Simulation summary

| Formula | Space group | Functional | Density of states at the Fermi level [per eV per atom] |
|---|---|---|---|
| Mn2Te3 | C2/m, no. 12 | r2SCAN+rVV10 | 0.31 |
| AmMoN3 | C2/c, no. 15 | DFT (r2SCAN) | 0.39 |
| Y3Mg3AgGa2 | P-62m | DFT (r2SCAN) | 0.40 |
| NdCr2B6 | Immm, no. 71 | DFT (r2SCAN) | 0.33 |